Calculations on Pt at the Σ3 (111)[1-10] symmetric tilt grain boundary of bcc Mo (areal solute density 1/0.69 nm⁻²) with RPBE (remark: the same calculation in r2SCAN missed its lab check) yield a lowest segregation energy, referenced to a substitutional site in bulk Mo (negative values favour segregation) of -1.33 eV.
With r2SCAN, we obtain for Ru at the Mo(110)/TiN(111) coincidence interface with N-terminated TiN (one solute atom per 0.98 nm², with TiN strained 0.2% and -2.7% to fit a 14:13 surface-cell match at 0.8° rotation) (remark: not checked against measurements; an idealized interface, with no sites tried inside the TiN) a lowest segregation energy, referenced to a substitutional site in bulk Mo (negative values favour segregation) of -0.61 eV.